Crystal  Symmetry  Case  Method  Remark  Result
Co16 Fe7 Li1 P1 Sn7  R3m  -  r2SCAN  -  shear modulus 79 GPa; modulus of elasticity in tension 206 GPa
C1 Si1 Th3  Cmcm  interstitial He  r2SCAN  in a cell of 20 atoms  single-atom helium binding energy in the host -1.66 eV; relaxation volume of one He interstitial 8.5 Å3
Al2 Ir1 Nb3  P6/mmm  -  r2SCAN  -  total magnetic moment per atom 0.0 μB/atom
Be8 Ca1 N6  I4/mmm  -  r2SCAN  -  volume per atom 9 Å3/atom